Simulation summary

Crystal, Symmetry, System, Functional, Remark, Result
Mn5Si3, P6_3/mcm, "antimony at the silicon position (SbSi), 16.7% Sb doping", r²SCAN, "doubtful: the cells may be in different spin or electronic states, so their differences needn't come from the stated change", D(E) averaged from about 0.4 eV below to about 0.4 eV above EF 0.438 states/eV per atom; net spin magnetic moment per cell 28.71 μ_B
FrCu3S2, P-3m1, "neutral interstitial lithium atom (Li_{i}), periodic cell with 36 atoms", r²SCAN, doubtful, net spin magnetic moment per cell 0.399 μ_B; largest atomic spin magnetic moment 0.006 μ_B
Cd8S7Se, R3m, "neutral S interstitial, 48-atom cell, from the pure elements", r²SCAN, -, E_form 1.71 eV
TaW2Mo (110) surface, P4mm, 6.7 Å thick film, WC, doubtful: it includes the strain energy of another functional's geometry, surface formation energy 3.46 J m-2
HfZrTi2As2, Cmcm, -, HSEsol, -, volume per atom 16.9 Å³ per atom
VIr8, -, "(110) film, about 11 Å thick ({100} on the underlying cubic axes)", SOGGA, -, electron work function 5.34 eV
InGaSSe2, R3m, -, PET-OMat-S+D3(BJ) (machine-learned potential), -, volume per atom 24.3 Å³ per atom
MgYNiCu, F-43m, -, r²SCAN, -, formation energy per atom -0.18 eV/atom
ScPdGa (001) surface, Pnma, 11.2 Å thick film, r²SCAN+SOC, -, surface formation energy 1.89 J m-2
TaTi3V6Cu2, R3m, -, SG4, -, D(E) averaged from about 0.4 eV below to about 0.4 eV above EF 1.210 states/eV per atom
CrIr3, Pm-3m, -, PBEsol+SOC, -, D(E) averaged from about 0.4 eV below to about 0.4 eV above EF 0.783 states/eV per atom; largest atomic spin magnetic moment 1.583 μ_B; magnitude of the largest atomic orbital magnetic moment 0.045 μ_B
In2AlPSb2 (100) surface, I-4m2, 4.4 Å thick film, r²SCAN, -, ionization energy 5.05 eV
CaSn2Te3, -, "(001) surface slab, approx. thickness: 13 Å, orientation: {110} (parent cubic basis)", r²SCAN, -, theoretical E_gap 0.29 eV
Cu6ZnGa, P-6m2, "lithium at the gallium position (LiGa), on 1 of 6 sublattice sites", GGA-PBEsol, -, energy of substitution 0.47 eV
Nb2VAu (110) surface, P4/mmm, 6.8 Å thick film, HSE, -, theoretical E_gap 0.00 eV
Ba3SiO5, I4/mcm, "chromium at the silicon position (CrSi), on 1 of 4 sublattice sites", r²SCAN+rVV10, -, theoretical largest gap near EF 1.745 eV; theoretical energy separation between the highest filled and lowest empty states 1.745 eV
benitoite-type BaSi4O9, -, "gold at the silicon position (AuSi) (6-fold site), on 1 of 8 sublattice sites", r²SCAN+rVV10, -, theoretical largest gap near EF 2.368 eV; theoretical energy separation between the highest filled and lowest empty states 1.098 eV
Cu6BiO8, Fm-3m, "neutral oxygen interstitial (O_{i}), periodic cell with 30 atoms", HSE, -, D(E) averaged from about 0.4 eV below to about 0.4 eV above EF 0.412 states/eV per atom
Pt6PdAl, P4/mmm, "neutral missing aluminum atom (VAl), periodic cell with 32 atoms", TPSS, -, D(E) averaged from about 0.4 eV below to about 0.4 eV above EF 1.009 states/eV per atom
orthorhombic LaInO3, Pnma, "rhenium at the indium position (ReIn), on 1 of 8 sublattice sites", HLE17, "doubtful: differences from other cells or methods may come from unequal k-meshes, smearings or other settings", largest atomic spin magnetic moment 1.855 μ_B
Mn2Ag2AlS6, -, "(010) surface slab, ≈10-Å-thick layer, indices in the ordered crystal's lattice basis", WC, -, net spin moment 0.56 μ_B/atom
Mn2N, P-31m, "O substituting for N (site 1 of 2), 1 in 9", GGA-PBEsol, -, D(E) averaged from about 0.4 eV below to about 0.4 eV above EF 0.920 states/eV per atom; spin polarisation of the electronic states near the Fermi level 6.99 %; net spin magnetic moment per cell 33.28 μ_B; largest atomic spin magnetic moment 1.857 μ_B
YSc3Al4N8, Cm, -, DSH, -, theoretical largest gap near EF 2.369 eV; theoretical energy separation between the highest filled and lowest empty states 2.369 eV
Ca2MgCu2, P-3m1, "cadmium at the magnesium position (CdMg), on 1 of 6 sublattice sites", DFT-LDA, doubtful: it includes the strain energy of another functional's geometry, energy of substitution -0.23 eV
Ta2W3Mo2 (10-11) surface, R-3m, 11.4 Å thick film, DFT-LDA, doubtful: it includes the strain energy of another functional's geometry, surface formation energy 3.89 J m-2
Au4Cu2Zn3, -, "(001) surface slab, ≈12-Å-thick layer, indices in the ordered crystal's lattice basis", GGA-PBEsol, -, a 3.776 Å; lattice constant b 11.86 Å; mean distance to the closest neighbouring atom 2.632 Å; thickness t measured between outermost atomic centres 9.571 Å
TiMo2Ga2 (100) surface, P4/mbm, 10.0 Å thick film, HSE, doubtful: it includes the strain energy of another functional's geometry, surface formation energy 2.92 J m-2
Y6ScGaN8, R-3m, "neutral missing yttrium atom (VY) (site 3 of 3), vs. pure elements, 48 atoms/cell", r²SCAN, -, E_form 9.43 eV
CaMoO4, I41/amd, "(110) surface, 5.2 Å film", HSE, -, ionization energy 8.69 eV
MgHf2C, R-3m, "boron at the carbon position (BC), on 1 of 13 sublattice sites", r²SCAN+SOC, -, D(E) averaged from about 0.4 eV below to about 0.4 eV above EF 0.420 states/eV per atom
LaV2Si2C, P4/mmm, "germanium at the silicon position (Ge_{Si}), on 1 of 8 sublattice sites", HSEsol, -, D(E) averaged from about 0.4 eV below to about 0.4 eV above EF 0.385 states/eV per atom
RbNaCdTe2, Cccm, -, r²SCAN, -, volume per atom 36.3 Å³ per atom